First-principles data

## ZrTa5C5 [C2/m]
r2SCAN results
elastic shear modulus: 179 GPa
Young's modulus (Y): 445 GPa

## GdZnSn2 [P4/nmm]
r2SCAN results
mean E_vac for a set of vacancies: 1.09 eV

## Hf3VMn8 [P3m1]
r2SCAN results
bulk modulus K: 88 GPa

## LaPd2Al2 [P4/nmm]
r2SCAN results
total magnetic moment per atom: 0.00 μ_B/atom

## ThRu2P2 [Pnma]
r2SCAN results
V/N: 16.4 Å^3/atom

## Hf7SiO16 [P1], La dopant on a Hf site (La_Hf)
r2SCAN, against HSE06's band edges results
E_A − E_V: 1.53 eV
depth of the defect's deepest level from the nearer band edge: 1.53 eV

## LiN2 [P63/mmc], (21-30) facet
r2SCAN+rVV10 results
surface energy γ: 0.61 J/m2

## Y15FeO16(O2)8 [Cm], (20-1) facet
r2SCAN results
surface energy γ: 1.00 J/m2

## Ag2CdSiSe4 [I-42m]
HSE06 results
calculated minimum direct band gap: 1.46 eV
calculated electronic band gap E_g with SOC included: 1.38 eV

## BaCuF4 [I4/mcm]
r2SCAN results
average surface energy of the equilibrium crystal shape: 0.54 J/m2
equilibrium crystal shape (ECS) flatness: 1
elongation ratio of the Wulff shape: 1.22
sphericity of the Wulff shape: 0.96
formation energy of a 5-nanometer particle: -2.949 eV atom⁻¹

## Ti2NbZn [I4/mmm], (100) facet
r2SCAN results
work function Φ: 3.91 eV

## ordered Sb2Se0.75S2.25 [P-1], (001) facet
HSE06, as a correction to r2SCAN+rVV10 results
HSE06 ionization potential: 5.52 eV
electron affinity χ calculated with HSE06: 3.89 eV

## CaAg2Au [I4/mmm]
r2SCAN results
total magnetic moment per atom: 0.00 μ_B/atom

## NiCu2Zn5 [I4/mmm]
r2SCAN+rVV10 results
calculated band gap: 0.00 eV

## KV4O9 [Pc]
r2SCAN+U results
bulk modulus K: 34 GPa

## ordered Hf0.25Ti0.75O2 [P2/c], (011) facet
r2SCAN results
surface energy γ: 1.05 J/m2

## NdNiP2 [I-4m2]
r2SCAN results
ΔH_f: -1.11 eV atom⁻¹

## YPt8P2 [C2/m]
r2SCAN results
elastic shear modulus: 54 GPa
Young's modulus (Y): 148 GPa

## K2In7Bi [P4mm], neutral vacancy on the In sublattice (V_In)
r2SCAN+rVV10 results
ΔM_tot per vacancy: 0.00 μ_B

## K3Ca2Cl7 [I4/mmm], (100) surface
r2SCAN+rVV10 results
surface energy γ: 0.25 J/m2

## RbAg4Cd8 [I4/mmm]
r2SCAN results
total magnetic moment per atom: 0.00 μ_B/atom

## Cu2BeGeS4 [I-4]
the study of doping limits (r2SCAN+rVV10, against HSE06's band edges) results
Fermi-level limit for hole doping, measured upward from the top of the valence band: 0.07 eV
n-type Fermi-level pinning position below the conduction band edge: 1.04 eV

## calcio-olivine (Ca2SiO4), Si interstitial (Si_i)
r2SCAN results
binding energy of a single interstitial Si atom: -4.95 eV
relaxation volume Ω_rel of an interstitial silicon atom: 16.1 Å3
change in the cell's net magnetic moment due to a single silicon interstitial: 0.00 μ_B

## Sr4TiN4 [P-1]
HSE06 results
calculated minimum direct band gap: 2.14 eV
calculated electronic band gap E_g with SOC included: 1.96 eV
crystal density: 4.59 g/cm^3
E_hull (compound itself excluded from the hull): -6 meV per atom

## Ti2CSe [P63/mmc], (0001) surface
r2SCAN results
adsorption energy of intact H2 (r²SCAN): -0.26 eV

## monoclinic NbTe2 [C2/m]
vdW-DF-cx results
crystal density: 7.55 g/cm^3
E_hull (compound itself excluded from the hull): -45 meV per atom
DOS(E_F): 0.39 per eV per atom
lab value: density 7.6 g/cm³

## BaBi2O4 [C2/m]
r2SCAN, of the electrons alone, at long wavelengths results
n: 2.166
optical birefringence: 0.216

## La2BiMn6Rh7O24 [R-3]
HSE06 results
ΔH_f: -1.62 eV atom⁻¹

## V2Sb [Pmmn]
r2SCAN results
largest atomic magnetic moment: 2.11 μ_B
saturation magnetisation μ_0M_s: 0.00 T
Fermi-level spin polarization magnitude: 0.00 %

## ReGe2 [Pnma], (102) surface
r2SCAN results
work function Φ: 4.70 eV

## Ta2V2C3 [C2/m], Fe interstitial (Fe_i)
r2SCAN results
binding energy of a single interstitial Fe atom: -3.17 eV
relaxation volume Ω_rel of an interstitial iron atom: 12.4 Å3
change in the cell's net magnetic moment due to a single iron interstitial: 1.32 μ_B

## TbRhAs [Pnma], (102) surface
r2SCAN results
surface energy γ: 1.34 J/m2